First-principles data

At the DFT (PBEsol) level, Si substituting for Ge in Mn2Ge (P6_3/mmc) (site fraction 1/12) shows a substitution energy of -0.67 eV. At the hybrid DFT (HSE06) level, a (100) slab of Ga5Al7 (C2/m) (6.6 Å thin film) (remark: doubtful) shows a density of electronic states g(E) within roughly 0.2 eV on either side of the Fermi level of 0.289 states/eV per atom.